Computed values

| Compound | Case | Functional | Remark | O 1s binding energy (referenced to the vacuum level of the adsorbate-free surface, calibrated to one measured line) [eV] | O 1s BE shift from the substrate signal [eV] |
|---|---|---|---|---|---|
| hydroxyl-covered monoclinic HfO₂(1̄11) with OH densities of 2.3 nm⁻² (terminal) and 2.3 nm⁻² (bridging) | surface O atom (bonded to H and Hf; 0.4 Å above the adsorbate-free surface's top heavy atom) beside intact adsorbed Ti(OMe)4, adsorbed at an areal density of 0.76/nm² | PBEsol ΔSCF on r²SCAN+rVV10 geometries | its lab check passed, but had no case like this; a bond of the surface opens | 535.70 | 0.35 |
| hydroxylated α-cristobalite SiO₂(101) (single silanols, 4.9 OH/nm²) | O atom (in C9H17N2O3Zr; bonded to C and O; accepting an H bond from O; one of 2 alike) of the adsorbed product of the step O-Zr(C5H5)(NMe2)2* + O3 → O-Zr(NMe2)2(C5H5O3)* (earlier: ZrCp(NMe2)3 binds at O-H and loses NMe2 as HNMe2), adsorbed at an areal density of 0.61/nm² | PBEsol ΔSCF on r²SCAN+rVV10 geometries | its lab check passed, but had no case like this; the product may have lower forms; less sure, as electrons probably drifted into a level that the hole pulls down | 539.31 | 1.37 |